First-principles data

| Compound | Space group | System | Theory | Remark | Result |
|---|---|---|---|---|---|
| (100)-oriented BaLaAu$_{4}$ surface | I$\bar{4}$m2 | slab thickness = 4.2 Å | DFT (PBEsol) | - | workfunction 3.32 eV |
| ScTi2InC | P2/m | Ta substituting for Sc, 1 in 6 | r2SCAN meta-GGA | - | length of lattice vector a 4.256 Å; b lattice parameter 4.256 Å; unit cell dimension c 4.442 Å; average distance from the impurity site to the 2 nearest atoms 2.206 Å; change in average atomic volume -0.961 % |
| Fr2Na3Br5 | C2/m | - | r2SCAN meta-GGA | - | length of lattice vector a 16.23 Å; b lattice parameter 4.707 Å; unit cell dimension c 11.53 Å |
| Zr$_{4}$As$_{3}$ | I$\bar{4}$3d | neutral Zr-site vacancy (V$_{Zr}$), 28-site supercell | HLE17 | - | D(E) averaged from about 0.4 eV below to about 0.4 eV above E$_{F}$ 0.655 states/eV per atom |
| ZnHfN2 | P3m1 | C substituting for N (6-fold site), 1 in 18 | PET-OMat-S+D3(BJ) (machine-learned potential) | - | substitution energy E$_{sub}$ 2.77 eV |
| Sn$_{3}$Si$_{5}$ | P$\bar{4}$m2 | Al incorporated on the Sn sublattice (Al$_{Sn}$) (site 2 of 2), on 1 of 12 sublattice sites | HSE06 hybrid DFT | doubtful: it includes the strain energy of another functional's geometry | substitution energy E$_{sub}$ 0.33 eV |
| (001)-oriented Sr$_{2}$Bi$_{3}$ surface | Pnna | slab thickness = 6.6 Å | HSE06 hybrid DFT | - | calculated electronic band gap 0.00 eV |
| TiIr2Ga | P4/mmm | Al substituting for Ga, 1 in 8 | r2SCAN+SOC | - | substitution energy E$_{sub}$ -0.92 eV |
| Co2Ni2GeSi3 | Fmm2 | (110) surface, 11.0 Å film | DFT (PBEsol) | - | average nearest-neighbor distance 2.308 Å; film thickness t from the outermost nuclear positions 9.102 Å; shortest interatomic contact 2.224 Å |
| ZrTeS$_{4}$ | Pmn2$_{1}$ | Br incorporated on the S sublattice (Br$_{S}$) (site 1 of 4), on 1 of 16 sublattice sites | r2SCAN+D3(BJ) | - | substitution energy E$_{sub}$ 0.47 eV |
| (010)-oriented Cd$_{3}$SeTe$_{2}$ surface | Cc | slab thickness = 6.7 Å | SOGGA | - | EA 3.86 eV |
| MgBeHg$_{4}$S$_{6}$ | Cm | - | DFT-LDA | - | cell volume per atom 21.9 Å³ per atom |
| LaRuPd$_{2}$Al$_{4}$ | R$\bar{3}$m | neutral La-site vacancy (V$_{La}$), 32-site supercell | HSEsol | - | D(E) averaged from about 0.4 eV below to about 0.4 eV above E$_{F}$ 0.288 states/eV per atom |
| (11$\bar{2}$0)-oriented MgCdHg$_{3}$S$_{5}$ surface | R3m | slab thickness = 8.3 Å | r2SCAN meta-GGA | - | VBM depth below vacuum 6.06 eV |
| (10$\bar{1}$0)-oriented AuPd$_{2}$InSn$_{2}$ surface | P$\bar{3}$m1 | slab thickness = 4.0 Å | HSE06 hybrid DFT | doubtful: it includes the strain energy of another functional's geometry | γ$_{surf}$ 0.63 J/m2 |
| (11$\bar{2}$0)-oriented InAl$_{2}$BAs$_{4}$ surface | R3m | slab thickness = 9.8 Å | DFT (PBEsol) | - | calculated minimum direct band gap 0.677 eV |